{"formula": "tungsten triselenide", "sg": "Pm-3m, cubic", "case": "(001)-plane biaxial strain: +0.8%", "xc": "r²SCAN+SOC", "V/N [Å³ per atom]": 30.1}
{"formula": "AuScS2", "sg": "R-3m, rhombohedral", "xc": "SG4", "V/N [Å³ per atom]": 22.0}